Calculated properties

At the r2SCAN+U+rVV10 level, KNiFeCl6 [P2_1/m] shows a magnetic moment per atom of 0.00 μB/atom.

At the DFT (r2SCAN) level, Sr2AgSi2O7 [P-42_1m] shows a volume per atom of 14.9 A^3/atom.

At the DFT (r2SCAN) level, CrNiRh [P21/m] shows a calculated density of 9.33 g/cc, an energy relative to competing phases of 118 meV per atom, a cohesive energy of 4.51 eV/atom and a density of states at the Fermi level of 1.10 per eV per atom.

According to DFT (r2SCAN), ordered MnCr2Se3.5S0.5 [R3m] has a formation energy of -0.92 eV/atom.

At the DFT (r2SCAN) level, Cs2ZrF6 [P6_3mc] shows a formation energy of -3.68 eV/atom.

According to DFT (r2SCAN), Rh3BeCd [Pm-3m] has a formation energy of 0.06 eV/atom.

At the r2SCAN+rVV10 level, Rb2PdI2Br4 [I4/mmm] shows a calculated density of 4.70 g/cc, an energy relative to competing phases of 7 meV per atom and a cohesive energy of 2.72 eV/atom.

According to DFT (r2SCAN), Sc5As3P [Cmcm] has a formation energy of -1.39 eV/atom.